* CsSb in #19: HSE06 computed smallest valence-to-conduction band separation at the same k-point 1.11 eV, computed electronic band gap E_g with SOC included 1.06 eV; vs measured: band gap = 0.8 eV
* 2H-CuYO2 in #194: the study of doping limits (r²SCAN, against HSE06's band edges) p-type doping limit relative to the valence band maximum -0.04 eV
* half-Heusler SnInLi, H_i defect: r2SCAN (remark: in a cell of 12 atoms) binding energy E_b of one inserted H atom -1.00 eV, volume change on inserting one H atom 13.9 Å³
* Al3Fe4 in #139: r2SCAN K_0 141 GPa
* GaCuLa4As2F2 in #194: r2SCAN mean atomic volume 24 Å³/atom
* Mg5Ta4O15 in P1: r2SCAN ΔH_f -3.1 eV per atom
* UNiBaKO6 in #129: r2SCAN K_0 115 GPa
* orthorhombic-I ZrO2 in Pbca: r2SCAN average surface energy of the equilibrium crystal shape 1.27 J m⁻², dominant facet family's share of the equilibrium crystal shape (ECS) area 52 %, flatness of the Wulff construction 1.02, crystal elongation from the Wulff construction 1.02, sphericity (Wulff construction) 0.91, formation energy of a 5 nm nanoparticle -3.610 eV per atom; vs measured: ZrO2 (monoclinic, P21/c): mean surface energy = 3.4 J/m² (surface enthalpy, anhydrous surface, averaged over facets, calorimetry on nanoparticles)
* Hg3Hf5N3 in #156: r2SCAN crystallographic density D_x 14.37 g/cc, decomposition energy ΔE_d (compound minus competing phases) 66 meV atom⁻¹, atomisation energy per atom 5.39 eV per atom, N(E_F) 0.35 per eV per atom
* ZnCuAsO4 in #146: HSE06 ΔH_f -1.2 eV per atom
* rutile HfO2: r2SCAN computed E_gap 4.5 eV; vs measured: HfO2 (monoclinic, P21/c): band gap = 5.8 eV
* MgAgKTe2 in #119, V_Te^{0} defect, μ_Te at the Te-rich limit: r²SCAN+rVV10 formation energy E_f 2.4 eV
* Zn2P in #164: r2SCAN crystallographic density D_x 4.87 g/cc, decomposition energy ΔE_d (compound minus competing phases) 130 meV atom⁻¹, atomisation energy per atom 2.21 eV per atom, N(E_F) 0.09 per eV per atom
* Cs2Ba4CuZn4Ge4Si25 in P1, (100) surface: r2SCAN surface energy γ 0.9 J m⁻²
* Ag2O in #227: HSE06 computed smallest valence-to-conduction band separation at the same k-point 2.16 eV, computed electronic band gap E_g with SOC included 2.02 eV; vs measured: Ag2O (Pn-3m): band gap = 1.2 eV (300 K), band gap = 1.2 eV (approximate value)
* ZrNi2Cu3 in Imm2: r2SCAN ΔH_f -0.2 eV per atom
* Mn2Ni2RhBi4 in P42/m: r2SCAN highest magnetic moment on any atom 3.95 Bohr magnetons, saturation magnetisation μ_0M_s 0.53 T, Fermi-level spin polarization magnitude 14 %, ferromagnetic stabilization energy relative to the lowest competing magnetic order 14 meV per magnetic atom
* W5O12F6 in #1: r²SCAN+rVV10 magnetic moment 0.0 μ_B/atom
* AgInZrSe2S2 in Imma, (001) surface: r2SCAN ionization potential (IP) 5.7 eV
* ordered Hf2.5Ti8.5SbO24 in #1: HSE06 crystallographic density D_x 5.80 g/cc, decomposition energy ΔE_d (compound minus competing phases) 58 meV atom⁻¹
* Bi2BaO6 in #162: r²SCAN+rVV10 magnetic moment 0.0 μ_B/atom
* Ag4Au9Ga2 in P31m: r2SCAN K_0 130 GPa
* Ga2Pt3Si4 in #139: r2SCAN ΔH_f -0.5 eV per atom
* SnFeAg2Se4 in #31: r²SCAN+rVV10 mean atomic volume 26 Å³/atom
* W4VO12 in #71, Vac_O^{0} defect: r2SCAN net moment change per monovacancy (ΔM_vac) 0.11 Bohr magnetons
* GaOF in #122, nonmagnetic calculation: r²SCAN+rVV10 crystallographic density D_x 5.42 g/cc, atomisation energy per atom 4.71 eV per atom
* Li3Rh3Pd2In2 in R-3m: r2SCAN magnetic moment 0.0 μ_B/atom
* Cu3B2O6 in #2: r²SCAN+U+rVV10 crystallographic density D_x 4.69 g/cc, decomposition energy ΔE_d (compound minus competing phases) 110 meV atom⁻¹
* Th2GeC in #166: r2SCAN computed E_gap 0.0 eV
* Cs3As in #185: r²SCAN+rVV10 K_0 11 GPa
* Al18AsN17 in Pmc21: r2SCAN crystallographic density D_x 3.39 g/cc, decomposition energy ΔE_d (compound minus competing phases) 80 meV atom⁻¹, atomisation energy per atom 5.63 eV per atom
* Pt3Au in R-3m: r2SCAN crystallographic density D_x 20.55 g/cc, decomposition energy ΔE_d (compound minus competing phases) 23 meV atom⁻¹, atomisation energy per atom 5.09 eV per atom, N(E_F) 1.32 per eV per atom